Calculated properties

When Sb on Si's site next to interstitial Si in diamond cubic Si (Fd-3m) (net spin 0 μB at charge +1 and 1 μB at charge 0, in a metastable form at charge +1) is calculated with DD-r2SCAN (remark: it has rearranged away from the named sites; such barriers missed their lab check, and real ones can be far lower), the classical hole capture barrier at charge 0 from the configuration coordinate diagram is 0.07 eV and the ΔEb for h⁺ capture (Marcus), initial charge state 0 is 0.05 eV.

When a Mo-for-Ga substitution in monoclinic Ga₂O₃ (gallium site having 6 oxygen neighbours, mean distance 2.00 Å, excess of spin-up over spin-down worth 0 μB at charge +3 and 1 μB at charge +2, charge +3 relaxed to a metastable form) is calculated with DFT-r2SCAN (remark: such barriers missed their lab check, and real ones can be far lower), the classical electron capture barrier at charge +3 from the configuration coordinate diagram is 0.60 eV and the ΔEb for e⁻ capture (Marcus), initial charge state +3 is 0.64 eV.

We ran DD-r2SCAN on P on O's site in wurtzite ZnO (P63mc) (net spin 1 μB at charge 0 and 0 μB at charge -1) (remark: from an extrapolated curve; such barriers missed their lab check, and real ones can be far lower) and found that its classical hole capture barrier at charge -1 from the configuration coordinate diagram is 1.05 eV.

We ran DFT-r2SCAN on a vacancy–B defect pair (V_Si–B_C) in 4H-CSi (hk pair with h on the C sublattice and k on the Si sublattice, net magnetic moment 1 μB when the charge is -2 and 0 μB when it is -3) (remark: the same atoms are lower as another defect; such barriers missed their lab check, and real ones can be far lower) and found that its classical electron capture barrier at charge -2 from the configuration coordinate diagram is 0.00 eV and its ΔEb for e⁻ capture (Marcus), initial charge state -2 is 0.00 eV.

We ran HISS on a Fe-for-Ti substitution in anatase O₂Ti (total magnetization (μB): 4 for q = +2, 3 for q = +1) (remark: the same atoms are lower as another defect; the spin is unsure; a lower electronic state was found; the host also self-traps holes; such barriers missed their lab check, and real ones can be far lower) and found that its classical hole capture barrier at charge +1 from the configuration coordinate diagram is 0.00 eV and its ΔEb for h⁺ capture (Marcus), initial charge state +1 is 0.00 eV.

We ran DFT-r2SCAN on a vacancy–Sc defect pair (V_Ga–Sc_Ga) in α-GaN (total magnetization (μB): 2 for q = -1, 1 for q = -2) (remark: the carrier moves to other atoms on the way, and a lower barrier may exist; such barriers missed their lab check, and real ones can be far lower) and found that its classical electron capture barrier at charge -1 from the configuration coordinate diagram is 0.51 eV and its ΔEb for e⁻ capture (Marcus), initial charge state -1 is 0.28 eV.

We ran DD-r2SCAN on N on O's site in HfO2 (Pca21) (on the O site with 3 Hf neighbours at a mean 2.10 Å, net spin 1 μB at charge +2 and 0 μB at charge +1, in a metastable form at charge +2) (remark: from an extrapolated curve; such barriers missed their lab check, and real ones can be far lower) and found that its classical hole capture barrier at charge +1 from the configuration coordinate diagram is 0.06 eV.

When a Cd-for-Sn substitution in rutile O₂Sn (P4₂/mnm, tetragonal) (total magnetization (μB): 2 for q = 0, 1 for q = -1) is calculated with DD-r2SCAN (remark: from an extrapolated curve; such barriers missed their lab check, and real ones can be far lower), the classical electron capture barrier at charge 0 from the configuration coordinate diagram is 1.67 eV.